Calculated properties

Q: What does TPSS give for B2 CoHf?
A: The calculated band gap is 0.00 eV.

Task: estimate the BEEF-vdW result for TaVPt2Al2 (P-4m2).
Answer: volume 18.0 Å³/atom